1. trigonal MnNiCl6 (space group P-31m), neutral Cl interstitial (Cl_i), 24-atom simulation cell: r2SCAN total spin moment ms of the cell 16 μ_B, largest local magnetic moment (spin contribution) 3.660 μ_B
2. Pt4NiAg (space group P4/mmm): LDA calculated band gap 0.00 eV
3. tetragonal LaScZn2 (space group P4/mmm): PET-OMAD-S (machine-learned potential) bulk elastic modulus 61 GPa
4. cubic Mg2SiSe4 (space group Fd-3m): CAM-B3LYP calculated band gap 3.78 eV
5. tetragonal Cs2NiBr5 (space group I4mm): PBEsol bulk elastic modulus 11 GPa
6. Ge5Si3C2 (space group Imm2), (100) surface, 5.4 Å film: HSE06 (remark: doubtful: the cells may differ in a second way, such as a distortion that only some of them made, so their differences needn't come from the stated change) N(E) within ~0.2 eV of EF 0.222 states/eV per atom
7. orthorhombic IrRh3Al12 (space group Imm2): PET-MAD-S 1.6 (machine-learned potential) vt (polycrystal) 3.205 km s⁻¹, Debye characteristic temperature from elastic data 430.3 K
8. tetragonal FrRb3Te2 (space group P-4m2), neutral Rb vacancy (VRb) (site 3 of 3), 24-atom simulation cell: r2SCAN total spin moment ms of the cell 1 μ_B, largest local magnetic moment (spin contribution) 0.178 μ_B
9. orthorhombic W7Ag (space group Cmmm): MACE-MPA-0 (machine-learned potential) ΔEf 0.17 eV atom⁻¹
10. tetragonal GaAl4As3Sb2 (space group I-4m2): PBEsol CBM effective mass 0.11 m0
11. D03 Fe3Ga (space group Fm-3m), Co substituting for Fe (next to 8 Fe), 1 in 24: PET-OMat-S (machine-learned potential) energy of substitution 0.17 eV
12. MgAg6Bi (space group P-6m2), neutral Ag vacancy (site 2 of 2), 24-atom cell, from the pure elements: r2SCAN formation energy 0.39 eV